NbPt5Pd2 in I4/mmm, neutral Pt vacancy (next to 4 Nb and 8 Pt), 32-atom cell, from the pure elements by r2SCAN+SOC (remark: doubtful: it includes the strain energy of another functional's geometry) -> formation energy E_f 1.16 eV
Mn2TiSe4 in Cm, (010) surface, 8.7 Å film by HISS -> D(E) averaged from about 0.2 eV below to about 0.2 eV above E_F 0.149 states/eV per atom, spin polarization near the Fermi level 100 %, maximum local spin moment 4.638 μ_B